First-principles data

DFT (r2SCAN) run on GaAl3N3As (P3m1), (11-20) surface, 8.2 Å film finished: specific surface energy = 0.64 J m-2
SevenNet-l3i5 (machine-learned potential) run on (110)-oriented Ir5Mo4Mg surface (P4/mmm), 7.8-Å-thick slab finished: specific surface energy = 2.39 J m-2
DFT (r2SCAN) run on (001)-oriented BiZr surface (P213), 11.5-Å-thick slab finished: specific surface energy = 0.94 J m-2
vdW-DF-cx run on (11-20)-oriented InAuCo surface (P3m1), 8.9-Å-thick slab (remark: doubtful: it includes the strain energy of another functional's geometry) finished: specific surface energy = 1.12 J m-2
r2SCAN+SOC run on (001)-oriented ZnSb2 surface (P21/c), 8.6-Å-thick slab (remark: doubtful: it includes the strain energy of another functional's geometry) finished: specific surface energy = 0.46 J m-2
r2SCAN+D3(BJ)-ATM+SOC run on (100)-oriented In3Ag8 surface (C2/m), 9.0-Å-thick slab (remark: doubtful: it includes the strain energy of another functional's geometry) finished: specific surface energy = 1.18 J m-2
MACE-MPA-0 (machine-learned potential) run on PdNiAuIn2 (P3m1), (11-20) surface, 4.4 Å film finished: specific surface energy = 0.74 J m-2
DFT-LDA run on (110)-oriented AlCoRuTi surface (F-43m), 10.4-Å-thick slab (remark: doubtful: it includes the strain energy of another functional's geometry) finished: specific surface energy = 2.83 J m-2